Relaxed structures from a DFT study of these cases:
- Ge on Si's site with added H near the interface of nitrided SiO2 on the polar faces of 4H-SiC
- Ge on Si's site near the interface of nitrided SiO2 on the polar faces of 4H-SiC

They can include metastable forms and reference structures, such as a clean host or a free molecule. Learned potentials proposed many of the starting structures, and made any amorphous part.

A periodic cell (C83GeH4N13O62Si121, charge -1), relaxed in r2SCAN:
284
Lattice="11.0972 0 0 -0.4268 11.089 0 -0.4669 -0.38 26.8402" pbc="T T T"
C 7.986 0.703 0.544
C 2.026 2.06 0.713
C 3.286 7.289 0.695
C 0.208 7.95 0.686
C 10.129 2.941 0.796
C 6.339 6.517 0.756
N 5.004 1.378 0.92
C 1.214 5.059 0.861
N 8.374 8.787 0.884
N 5.405 9.566 0.864
N 2.449 10.251 0.939
N 10.543 10.972 0.894
N 7.093 3.61 0.966
N 4.192 4.285 0.969
N 9.249 5.826 1.001
Si 9.729 1.136 1.311
Si 5.027 7.854 1.286
Si 1.994 8.552 1.335
Si 10.045 9.29 1.299
Si 7.103 10.008 1.258
Si 1.576 0.325 1.363
Si 6.679 1.904 1.353
Si 3.757 2.589 1.365
Si 0.763 3.334 1.427
Si 8.775 4.138 1.431
Si 5.841 4.778 1.437
Si 2.944 5.515 1.428
Si 8.048 7.077 1.406
Si 4.138 10.759 1.364
Si -0.159 6.252 1.467
C 1.578 0.379 3.248
C 9.683 1.135 3.21
C 6.71 1.858 3.239
C 4.993 7.774 3.198
C 1.992 8.498 3.228
C 10.125 9.24 3.208
C 7.128 10.03 3.183
C 4.142 10.734 3.247
C 3.712 2.592 3.256
C 0.745 3.335 3.289
C 8.83 4.09 3.294
C 5.855 4.83 3.299
C 2.882 5.564 3.291
C -0.12 6.289 3.313
C 7.979 7.058 3.277
Si 8.837 10.488 3.849
Si 6.276 0.141 3.88
Si 3.287 0.87 3.895
Si 0.3 1.605 3.887
Si 8.407 2.355 3.889
Si 5.426 3.091 3.9
Si 2.454 3.83 3.915
Si 10.545 4.563 3.921
Si 7.555 5.33 3.924
Si 4.582 6.064 3.91
Si 1.591 6.786 3.909
Si 9.689 7.539 3.907
Si 6.699 8.299 3.864
Si 3.71 9.007 3.868
Si 0.721 9.739 3.877
C 6.277 0.139 5.776
C 3.29 0.873 5.784
C 0.3 1.607 5.773
C 8.413 2.354 5.775
C 5.433 3.095 5.783
C 2.448 3.835 5.792
C 10.545 4.572 5.793
C 7.556 5.326 5.801
C 4.58 6.064 5.793
C 1.587 6.788 5.793
C 9.687 7.537 5.789
C 6.694 8.284 5.769
C 3.711 9.004 5.77
C 0.727 9.736 5.77
C 8.836 10.481 5.751
Si 1.582 0.37 6.407
Si 9.689 1.113 6.394
Si 6.71 1.862 6.414
Si 3.729 2.601 6.413
Si 0.733 3.339 6.404
Si 8.833 4.086 6.408
Si 5.85 4.824 6.428
Si 2.876 5.561 6.421
Si -0.128 6.305 6.412
Si 7.978 7.051 6.422
Si 4.994 7.786 6.424
Si 2.007 8.509 6.42
Si 10.117 9.258 6.412
Si 7.128 10.001 6.411
Si 4.143 10.73 6.416
C 1.584 0.366 8.284
C 9.688 1.11 8.266
C 6.712 1.867 8.293
C 3.737 2.604 8.28
C 0.731 3.345 8.271
C 8.828 4.092 8.277
C 5.847 4.822 8.311
C 2.878 5.559 8.296
C -0.134 6.311 8.285
C 7.979 7.047 8.31
C 4.992 7.78 8.312
C 2.006 8.505 8.306
C 10.117 9.259 8.298
C 7.127 9.997 8.301
C 4.144 10.729 8.303
Si -0.125 -0.105 8.938
Si 7.986 0.634 8.938
Si 5.005 1.37 8.94
Si 2.032 2.095 8.877
Si 10.097 2.842 8.869
Si 7.131 3.594 8.94
Si 1.163 5.097 8.895
Si 9.267 5.808 8.935
Si 8.411 8.774 8.945
Si 4.143 4.32 8.968
Si 6.27 6.548 8.952
Si 3.288 7.277 8.963
Si 0.294 8.026 8.953
Si 5.418 9.501 8.965
Si 2.436 10.225 8.951
C 2.035 2.145 10.709
C 10.087 2.843 10.719
C -0.17 -0.111 10.818
C 7.985 0.64 10.833
C 5.031 1.38 10.811
C 7.143 3.604 10.833
C 1.161 5.121 10.757
C 9.272 5.806 10.835
C 6.274 6.545 10.844
C 8.409 8.774 10.837
C 2.454 10.161 10.828
C 4.147 4.311 10.869
C 3.284 7.258 10.868
C 0.279 8.024 10.862
C 5.409 9.497 10.859
Si 0.73 3.353 11.167
Si 9.704 1.145 11.437
Si 6.703 1.878 11.446
Si 8.866 4.07 11.441
Si 7.986 7.049 11.441
Si 3.695 2.538 11.518
Si 5.856 4.818 11.483
Si 2.854 5.53 11.494
Si -0.121 6.287 11.491
Si 4.987 7.763 11.498
Si 1.993 8.484 11.494
Si 10.113 9.284 11.479
Si 7.114 10.004 11.46
Si 4.106 10.773 11.509
Ge 1.622 0.41 11.556
H 3.314 0.905 12.188
C 0.745 3.33 12.896
C 9.729 1.182 13.338
C 6.687 1.888 13.323
C 8.006 7.064 13.309
C 3.709 2.688 13.446
C 8.905 4.059 13.362
C 5.917 4.84 13.401
C 2.825 5.522 13.434
C -0.126 6.262 13.447
C 4.978 7.718 13.423
C 1.975 8.499 13.391
C 10.124 9.316 13.398
C 7.133 10.012 13.35
C 4.186 10.678 13.409
C 1.558 0.425 13.639
Si 0.355 1.853 13.944
Si 8.411 2.365 13.928
Si 2.221 3.759 13.918
Si -0.37 4.393 13.908
Si 7.666 5.338 13.927
Si 8.822 10.562 13.95
Si 6.276 0.152 13.968
Si 3.36 0.905 13.954
Si 5.435 3.146 14.016
Si 9.682 7.59 13.963
Si 6.706 8.27 13.975
Si 3.703 8.979 13.956
Si 4.558 5.964 14.057
Si 1.569 6.742 14.085
Si 0.72 9.753 14.113
C 0.721 3.339 15.219
H 6.72 8.262 15.457
O 3.676 0.978 15.622
O 8.415 2.203 15.574
O 7.943 5.457 15.55
O 3.499 8.903 15.583
O 8.586 10.748 15.593
N 6.337 0.411 15.715
O 4.558 5.675 15.705
N 9.512 7.772 15.683
N 5.429 3.107 15.784
N 1.624 6.778 15.877
N 0.745 9.408 15.862
Si 7.953 0.765 16.2
Si 5.076 1.462 16.294
H 0.695 3.327 16.308
Si 2.14 8.413 16.312
Si 8.98 6.321 16.439
Si 5.023 4.492 16.738
O 10.341 5.438 16.734
Si -0.617 8.762 16.722
Si 0.604 6.244 17.188
O 6.115 5.179 17.741
O 7.962 0.876 17.786
O 3.918 3.927 17.836
O 8.219 6.78 17.765
O 0.024 7.668 17.756
O 2.601 8.382 17.845
O 4.922 1.511 17.922
O 9.753 9.673 17.853
Si 6.871 6.359 18.531
O 1.159 5.643 18.62
Si 4.002 2.581 18.745
O 5.951 7.686 18.699
O 0.272 0.648 18.84
O 2.518 1.979 18.964
Si 10.004 10.464 19.23
Si 7.631 0.39 19.277
O 6.032 10.351 19.328
Si 2.469 8.843 19.367
O 2.061 10.408 19.366
Si 1.722 0.733 19.563
Si 5.535 8.85 19.745
O 9.001 -0.245 19.817
O 7.43 5.829 19.95
Si 0.682 6.372 20.026
O 3.947 8.793 20.015
O 7.409 1.736 20.145
O 10.14 6.221 20.128
O 1.438 7.829 20.117
O 4.616 2.803 20.221
O -0.38 9.802 20.572
Si 8.8 5.529 20.755
O 8.918 3.899 20.869
O 6.23 8.457 21.147
O 1.426 0.857 21.17
Si 7.912 2.713 21.344
O 1.186 5.64 21.393
Si 5.12 2.613 21.737
Si 0.21 10.673 21.829
O 6.539 3.383 21.909
O 5.432 1.07 22.154
O 8.574 6.14 22.227
O 7.593 10.429 22.175
O 8.648 1.842 22.503
Si 6.603 9.208 22.509
O 10.527 0.054 22.774
O 3.978 3.115 22.752
O 1.259 9.904 22.801
Si 8.972 0.334 23.006
Si 1.287 5.78 22.994
O 5.305 9.808 23.256
O 2.339 6.923 23.44
Si 5.278 0.239 23.534
Si 7.727 6.61 23.496
O 7.33 8.162 23.459
O 1.828 4.374 23.554
O 6.397 5.701 23.666
O -0.104 6.127 23.731
O 3.717 0.227 23.873
Si 3.181 3.66 24.037
Si 2.034 10.358 24.158
O 8.628 0.017 24.575
O 4.585 7.315 24.677
O 6.142 0.87 24.773
O 4.199 4.677 24.777
Si 5.294 5.861 24.826
O 8.633 6.535 24.813
Si 2.989 7.522 24.785
O 2.573 9.058 24.928
O 1.501 0.131 25.123
O 2.646 2.531 25.065
Si 10.124 6.051 25.095
O -0.056 2.159 25.204
O 8.267 2.371 25.346
Si 7.601 0.867 25.515
O 9.98 4.468 25.454
Si 1.42 1.652 25.682
Si 9.732 2.911 25.821
O 2.531 6.701 26.115
O -0.287 7.147 26.114
O 6.126 5.871 26.203
H 0.793 4.686 26.612

A periodic cell (C83GeH4N13O62Si121, charge +1), relaxed in r2SCAN:
284
Lattice="11.0972 0 0 -0.4268 11.089 0 -0.4669 -0.38 26.8402" pbc="T T T"
C 7.984 0.704 0.545
C 2.023 2.061 0.716
C 3.283 7.29 0.694
C 0.206 7.95 0.685
C 10.127 2.942 0.796
C 6.339 6.517 0.753
N 5.002 1.38 0.926
C 1.213 5.059 0.865
N 8.373 8.789 0.888
N 5.402 9.57 0.867
N 2.447 10.252 0.945
N 10.541 10.974 0.9
N 7.092 3.61 0.972
N 4.19 4.285 0.975
N 9.247 5.826 1.007
Si 7.101 10.011 1.248
Si 9.726 1.138 1.304
Si 6.678 1.904 1.346
Si 5.025 7.855 1.273
Si 1.99 8.553 1.329
Si 10.044 9.291 1.291
Si 1.574 0.327 1.358
Si 3.753 2.59 1.359
Si 0.761 3.333 1.422
Si 8.774 4.138 1.425
Si 5.839 4.779 1.432
Si 2.941 5.516 1.423
Si 8.046 7.079 1.398
Si 4.136 10.761 1.358
Si -0.161 6.252 1.461
C 9.681 1.136 3.215
C 6.706 1.859 3.243
C 4.991 7.775 3.195
C 1.989 8.5 3.232
C 10.124 9.242 3.211
C 7.126 10.031 3.183
C 1.575 0.381 3.253
C 3.709 2.593 3.262
C 0.742 3.336 3.295
C 8.828 4.09 3.297
C 5.852 4.829 3.302
C 2.879 5.565 3.295
C -0.122 6.289 3.316
C 7.977 7.06 3.276
C 4.139 10.736 3.251
Si 8.834 10.489 3.838
Si 6.274 0.142 3.871
Si 3.284 0.871 3.89
Si 0.297 1.606 3.882
Si 8.403 2.355 3.881
Si 5.422 3.091 3.895
Si 2.45 3.831 3.909
Si 10.544 4.563 3.915
Si 7.553 5.331 3.913
Si 4.581 6.066 3.898
Si 1.588 6.789 3.901
Si 9.687 7.541 3.897
Si 6.696 8.3 3.852
Si 3.708 9.008 3.857
Si 0.72 9.743 3.872
C 6.274 0.14 5.778
C 3.287 0.875 5.794
C 0.298 1.61 5.784
C 8.408 2.354 5.78
C 5.426 3.095 5.793
C 2.444 3.836 5.801
C 10.544 4.572 5.801
C 7.553 5.328 5.798
C 4.578 6.066 5.791
C 1.584 6.793 5.796
C 9.685 7.54 5.787
C 6.692 8.284 5.767
C 3.709 9.005 5.771
C 0.726 9.744 5.782
C 8.833 10.482 5.751
Si 1.581 0.379 6.405
Si 9.683 1.111 6.38
Si 6.704 1.861 6.406
Si 3.723 2.602 6.408
Si 0.73 3.341 6.396
Si 8.826 4.088 6.393
Si 5.849 4.827 6.411
Si 2.875 5.568 6.404
Si -0.133 6.31 6.398
Si 7.975 7.053 6.407
Si 4.993 7.786 6.409
Si 2.007 8.514 6.412
Si 10.113 9.26 6.4
Si 7.126 9.999 6.396
Si 4.143 10.729 6.402
C 1.585 0.384 8.319
C 9.682 1.106 8.266
C 6.703 1.864 8.303
C 3.724 2.606 8.308
C 0.724 3.351 8.298
C 8.819 4.095 8.272
C 5.846 4.825 8.306
C 2.878 5.566 8.292
C -0.139 6.318 8.281
C 7.979 7.047 8.307
C 4.992 7.779 8.308
C 2.005 8.512 8.315
C 10.116 9.262 8.299
C 7.127 9.994 8.299
C 4.144 10.726 8.306
Si 10.07 2.838 8.842
Si -0.133 -0.108 8.923
Si 7.98 0.627 8.927
Si 5.001 1.36 8.93
Si 2.019 2.116 8.877
Si 7.125 3.595 8.927
Si 4.148 4.336 8.941
Si 1.161 5.119 8.869
Si 9.263 5.81 8.923
Si 6.272 6.549 8.939
Si 0.29 8.03 8.942
Si 8.41 8.772 8.934
Si 5.424 9.493 8.943
Si 2.443 10.227 8.944
Si 3.291 7.282 8.951
C 10.048 2.83 10.7
C 1.163 5.138 10.739
C -0.169 -0.118 10.822
C 7.986 0.628 10.831
C 5.018 1.345 10.831
C 2.09 2.095 10.791
C 7.131 3.595 10.829
C 9.27 5.803 10.833
C 6.278 6.543 10.84
C 8.411 8.77 10.834
C 5.428 9.474 10.849
C 2.484 10.166 10.847
C 4.159 4.33 10.856
C 3.288 7.252 10.864
C 0.283 8.027 10.859
Si 0.604 3.447 11.115
Si 9.691 1.134 11.444
Si 6.716 1.867 11.448
Si 8.84 4.076 11.442
Si 7.986 7.047 11.443
Ge 1.587 0.305 11.544
Si 3.817 2.606 11.469
Si 5.874 4.83 11.485
Si 2.855 5.537 11.498
Si -0.133 6.302 11.494
Si 4.992 7.746 11.5
Si 1.997 8.466 11.496
Si 10.103 9.265 11.484
Si 7.125 9.992 11.462
Si 4.167 10.707 11.475
H 1.817 2.493 11.817
C 0.738 3.32 12.852
C 9.728 1.17 13.339
C 6.69 1.883 13.317
C 8.001 7.057 13.309
C 3.699 2.607 13.374
C 8.905 4.049 13.359
C 5.91 4.831 13.399
C 2.828 5.503 13.431
C -0.124 6.253 13.444
C 4.971 7.721 13.423
C 1.97 8.484 13.382
C 10.117 9.31 13.396
C 7.116 10.007 13.351
C 4.143 10.709 13.366
C 1.593 0.414 13.595
Si 0.346 1.837 13.92
Si 8.409 2.358 13.938
Si 2.224 3.747 13.895
Si -0.375 4.393 13.903
Si 7.665 5.333 13.938
Si 3.687 8.978 13.947
Si 6.265 0.158 13.965
Si 3.353 0.884 14.044
Si 5.439 3.13 14.01
Si 9.675 7.583 13.975
Si 6.702 8.262 13.985
Si 8.808 10.549 13.96
Si 4.559 5.963 14.068
Si 1.57 6.733 14.1
Si 0.717 9.726 14.114
C 0.738 3.31 15.177
O 7.958 5.445 15.548
H 6.713 8.255 15.466
O 8.406 2.192 15.575
O 3.486 8.94 15.568
O 8.571 10.741 15.593
N 6.319 0.413 15.704
O 3.663 0.98 15.658
O 4.55 5.676 15.703
N 9.505 7.77 15.683
N 5.395 3.109 15.764
N 0.739 9.409 15.848
N 1.639 6.784 15.873
Si 7.941 0.755 16.216
Si 5.085 1.472 16.322
H 0.727 3.29 16.265
Si 2.142 8.423 16.322
Si 8.994 6.311 16.448
O 10.369 5.432 16.691
Si -0.625 8.764 16.728
Si 5.019 4.5 16.751
Si 0.618 6.242 17.196
O 6.13 5.18 17.721
O 0.029 7.666 17.739
O 7.93 0.873 17.79
O 3.917 3.928 17.834
O 8.238 6.761 17.77
O 2.605 8.396 17.842
O 9.752 9.678 17.847
O 4.937 1.53 17.934
Si 6.884 6.351 18.543
O 1.165 5.64 18.617
O 5.971 7.682 18.693
O 0.295 0.635 18.822
Si 4.005 2.593 18.771
O 2.529 1.974 18.963
Si 10.016 10.467 19.234
Si 7.628 0.389 19.299
O 6.036 10.342 19.333
Si 2.481 8.84 19.38
O 2.086 10.407 19.374
Si 1.734 0.727 19.572
O 9.013 -0.233 19.807
Si 5.549 8.837 19.754
O 7.439 5.806 19.949
Si 0.688 6.362 20.04
O 3.96 8.767 20.01
O 10.147 6.209 20.122
O 1.439 7.822 20.104
O 7.411 1.74 20.151
O 4.626 2.825 20.232
O -0.37 9.8 20.566
Si 8.81 5.519 20.767
O 8.931 3.893 20.88
O 6.247 8.442 21.149
O 1.425 0.854 21.171
Si 7.92 2.712 21.359
O 1.198 5.636 21.399
Si 5.128 2.622 21.755
Si 0.214 10.667 21.835
O 6.549 3.387 21.921
O 5.431 1.075 22.153
O 8.576 6.148 22.226
O 7.595 10.428 22.166
O 8.654 1.836 22.51
Si 6.608 9.205 22.512
O 10.529 0.042 22.776
O 3.982 3.123 22.761
O 1.266 9.898 22.801
Si 8.974 0.326 23.007
Si 1.296 5.777 23.003
O 5.303 9.806 23.244
O 2.352 6.918 23.443
Si 5.276 0.235 23.53
Si 7.728 6.614 23.499
O 7.336 8.168 23.469
O 1.827 4.371 23.567
O 6.394 5.709 23.664
O -0.098 6.131 23.731
O 3.716 0.225 23.873
Si 3.184 3.662 24.049
Si 2.036 10.354 24.161
O 8.628 0.01 24.576
O 4.589 7.318 24.709
O 6.139 0.864 24.773
O 4.2 4.68 24.791
Si 5.297 5.861 24.83
O 8.632 6.53 24.816
Si 2.991 7.522 24.791
O 2.57 9.056 24.938
O 1.503 0.127 25.128
O 2.652 2.53 25.078
Si 10.125 6.051 25.091
O -0.056 2.156 25.207
O 8.265 2.369 25.349
Si 7.599 0.866 25.506
O 9.985 4.469 25.462
Si 1.421 1.65 25.677
Si 9.732 2.911 25.814
O 2.518 6.699 26.12
O -0.289 7.146 26.118
O 6.137 5.859 26.207
H 0.79 4.684 26.615

A periodic cell (C83GeH4N13O62Si121, net moment 1 μB), relaxed in r2SCAN:
284
Lattice="11.0972 0 0 -0.4268 11.089 0 -0.4669 -0.38 26.8402" pbc="T T T"
C 7.986 0.704 0.543
C 2.025 2.061 0.715
C 3.285 7.29 0.694
C 0.208 7.951 0.686
C 10.129 2.943 0.795
C 6.34 6.518 0.754
N 5.004 1.381 0.923
C 1.214 5.06 0.863
N 8.374 8.79 0.886
N 5.403 9.569 0.864
N 2.448 10.252 0.942
N 10.543 10.974 0.899
N 7.093 3.61 0.969
N 4.191 4.286 0.973
N 9.249 5.827 1.004
Si 9.727 1.14 1.307
Si 6.681 1.904 1.35
Si 5.026 7.856 1.277
Si 1.993 8.553 1.332
Si 10.046 9.291 1.295
Si 7.101 10.011 1.251
Si 1.576 0.327 1.361
Si 3.755 2.59 1.362
Si 0.762 3.334 1.424
Si 8.776 4.137 1.429
Si 5.841 4.779 1.434
Si 2.942 5.517 1.425
Si 8.048 7.079 1.402
Si 4.138 10.761 1.361
Si -0.159 6.252 1.465
C 9.682 1.136 3.213
C 6.708 1.86 3.242
C 4.992 7.775 3.195
C 1.991 8.5 3.231
C 10.126 9.242 3.21
C 7.128 10.032 3.182
C 1.578 0.381 3.252
C 3.711 2.592 3.26
C 0.744 3.335 3.293
C 8.83 4.09 3.297
C 5.854 4.829 3.301
C 2.88 5.565 3.293
C -0.12 6.289 3.316
C 7.979 7.06 3.276
C 4.141 10.736 3.251
Si 8.837 10.488 3.842
Si 6.276 0.142 3.873
Si 3.286 0.871 3.892
Si 0.299 1.605 3.884
Si 8.406 2.355 3.883
Si 5.424 3.091 3.898
Si 2.453 3.83 3.911
Si 10.545 4.564 3.918
Si 7.556 5.331 3.916
Si 4.582 6.065 3.901
Si 1.59 6.788 3.903
Si 9.689 7.54 3.901
Si 6.699 8.3 3.854
Si 3.709 9.008 3.859
Si 0.722 9.744 3.875
C 8.835 10.48 5.749
C 6.277 0.138 5.777
C 3.289 0.873 5.793
C 0.3 1.608 5.781
C 8.412 2.352 5.779
C 5.429 3.093 5.792
C 2.446 3.834 5.799
C 10.547 4.57 5.801
C 7.556 5.326 5.798
C 4.579 6.064 5.79
C 1.587 6.79 5.795
C 9.688 7.538 5.788
C 6.695 8.282 5.765
C 3.712 9.003 5.77
C 0.728 9.742 5.78
Si 1.581 0.377 6.41
Si 9.688 1.109 6.385
Si 6.708 1.859 6.408
Si 3.724 2.6 6.414
Si 0.733 3.336 6.399
Si 8.83 4.086 6.398
Si 5.85 4.825 6.415
Si 2.877 5.564 6.41
Si -0.13 6.307 6.403
Si 7.978 7.051 6.411
Si 4.996 7.784 6.411
Si 2.008 8.512 6.414
Si 10.116 9.26 6.405
Si 7.13 9.997 6.398
Si 4.145 10.728 6.405
C 1.587 0.385 8.318
C 9.685 1.106 8.267
C 6.706 1.865 8.3
C 3.727 2.607 8.308
C 0.727 3.349 8.298
C 8.822 4.095 8.273
C 5.848 4.825 8.307
C 2.879 5.565 8.294
C -0.136 6.317 8.283
C 7.981 7.048 8.307
C 4.995 7.778 8.307
C 2.006 8.512 8.311
C 10.118 9.263 8.3
C 7.129 9.994 8.296
C 4.146 10.726 8.304
Si -0.128 -0.105 8.93
Si 7.983 0.627 8.93
Si 5.005 1.361 8.932
Si 2.022 2.118 8.891
Si 10.076 2.839 8.851
Si 7.127 3.596 8.931
Si 4.149 4.335 8.947
Si 1.162 5.115 8.881
Si 9.265 5.811 8.929
Si 6.274 6.549 8.941
Si 0.292 8.032 8.946
Si 8.413 8.773 8.937
Si 5.426 9.494 8.945
Si 2.444 10.227 8.946
Si 3.292 7.284 8.954
C 10.043 2.836 10.707
C -0.161 -0.108 10.829
C 7.99 0.629 10.828
C 5.03 1.345 10.826
C 2.097 2.099 10.796
C 7.13 3.601 10.827
C 1.161 5.147 10.751
C 9.271 5.808 10.835
C 6.278 6.546 10.841
C 8.414 8.775 10.835
C 5.431 9.477 10.849
C 2.487 10.162 10.842
C 4.157 4.33 10.86
C 3.29 7.254 10.861
C 0.282 8.035 10.856
Si 0.592 3.46 11.133
Si 9.691 1.143 11.448
Si 6.724 1.87 11.447
Si 7.989 7.05 11.443
Si 3.822 2.596 11.474
Si 8.844 4.076 11.451
Si 5.871 4.83 11.484
Si 2.851 5.541 11.504
Si -0.127 6.305 11.501
Si 4.991 7.749 11.498
Si 1.998 8.465 11.494
Si 10.109 9.273 11.484
Si 7.127 9.996 11.461
Si 4.166 10.709 11.474
Ge 1.606 0.317 11.553
H 1.857 2.534 11.811
C 0.737 3.316 12.867
C 9.727 1.171 13.341
C 6.69 1.882 13.317
C 8.002 7.057 13.311
C 3.701 2.603 13.376
C 8.903 4.051 13.364
C 5.909 4.83 13.399
C 2.83 5.503 13.431
C -0.124 6.255 13.447
C 4.973 7.719 13.423
C 1.971 8.484 13.384
C 10.119 9.311 13.399
C 7.119 10.007 13.351
C 4.146 10.706 13.367
C 1.594 0.414 13.601
Si 0.346 1.828 13.945
Si 8.41 2.358 13.931
Si 2.228 3.745 13.91
Si -0.377 4.394 13.904
Si 7.665 5.331 13.938
Si 3.689 8.976 13.943
Si 6.265 0.157 13.96
Si 3.353 0.883 14.033
Si 5.436 3.128 14.006
Si 9.678 7.581 13.971
Si 6.703 8.262 13.982
Si 8.813 10.552 13.96
Si 4.558 5.962 14.065
Si 1.57 6.731 14.09
Si 0.718 9.731 14.113
C 0.736 3.306 15.192
H 6.714 8.256 15.463
O 8.401 2.191 15.573
O 7.948 5.448 15.554
O 3.491 8.931 15.568
O 8.566 10.737 15.596
N 6.318 0.409 15.704
O 3.662 0.974 15.656
O 4.559 5.683 15.707
N 9.511 7.766 15.685
N 5.395 3.107 15.764
N 1.637 6.778 15.875
N 0.744 9.406 15.852
Si 7.939 0.756 16.207
Si 5.082 1.469 16.313
H 0.725 3.288 16.281
Si 2.144 8.416 16.315
Si 8.991 6.31 16.445
Si 5.018 4.498 16.743
O 10.36 5.431 16.716
Si -0.619 8.76 16.725
Si 0.616 6.24 17.193
O 6.125 5.173 17.73
O 0.033 7.666 17.746
O 7.93 0.874 17.786
O 3.916 3.928 17.834
O 8.232 6.765 17.768
O 2.61 8.391 17.84
O 9.755 9.673 17.848
O 4.933 1.525 17.929
Si 6.879 6.35 18.537
O 1.166 5.64 18.62
O 5.963 7.679 18.695
O 0.289 0.639 18.825
Si 4.004 2.59 18.761
O 2.526 1.974 18.961
Si 10.013 10.465 19.23
Si 7.627 0.389 19.29
O 6.035 10.342 19.332
Si 2.478 8.84 19.372
O 2.079 10.407 19.368
Si 1.731 0.728 19.567
O 9.01 -0.234 19.805
Si 5.545 8.838 19.75
O 7.435 5.812 19.949
Si 0.687 6.366 20.035
O 3.956 8.774 20.012
O 7.409 1.738 20.148
O 10.145 6.213 20.123
O 1.439 7.825 20.106
O 4.622 2.819 20.227
O -0.374 9.802 20.567
Si 8.807 5.522 20.762
O 8.927 3.894 20.875
O 6.243 8.444 21.147
O 1.427 0.855 21.167
Si 7.917 2.712 21.352
O 1.193 5.639 21.397
Si 5.124 2.62 21.748
Si 0.213 10.67 21.832
O 6.545 3.387 21.914
O 5.432 1.074 22.151
O 8.576 6.145 22.225
O 7.597 10.427 22.165
O 8.651 1.838 22.506
Si 6.609 9.206 22.509
O 10.529 0.049 22.772
O 3.979 3.121 22.756
O 1.264 9.902 22.799
Si 8.973 0.329 23.006
Si 1.292 5.779 23
O 5.306 9.808 23.244
O 2.346 6.921 23.441
Si 5.278 0.237 23.53
Si 7.729 6.612 23.498
O 7.337 8.166 23.464
O 1.828 4.373 23.561
O 6.395 5.707 23.663
O -0.101 6.131 23.731
O 3.718 0.226 23.869
Si 3.183 3.661 24.044
Si 2.036 10.357 24.159
O 8.627 0.01 24.573
O 4.588 7.318 24.691
O 6.142 0.866 24.77
O 4.201 4.679 24.783
Si 5.296 5.863 24.828
O 8.633 6.532 24.814
Si 2.991 7.523 24.788
O 2.573 9.058 24.931
O 1.503 0.13 25.123
O 2.65 2.53 25.071
Si 10.126 6.051 25.095
O -0.055 2.156 25.203
O 8.269 2.368 25.344
Si 7.602 0.865 25.511
O 9.984 4.468 25.456
Si 1.421 1.651 25.68
Si 9.734 2.911 25.818
O 2.524 6.7 26.116
O -0.287 7.147 26.116
O 6.133 5.866 26.205
H 0.792 4.686 26.613
